Crystal; Case; Theory; Remark; Electron affinity χ [eV]
As2Sb2S3Te3; nanosheet; HSEsol; doubtful; 4.53
Sb4Se3Te3; nanosheet, uniaxial ε = +0.75% along the shortest lattice translation; LAK; -; 4.42